{"formula": "c-elemental silicon", "case": "Zr interstitial defect, charge 0, spin 1, about C3v symmetry, nucleus: Si with 4 Si at 2.33 to 2.35 Å, 4.54 Å from the atom with the most spin, mean of 6 alike", "xc": "r2SCAN on HSE06 geometries", "remark": "the ground state is unsure; not fully relaxed", "Voronoi atomic spin population ρ [electrons]": 0.008}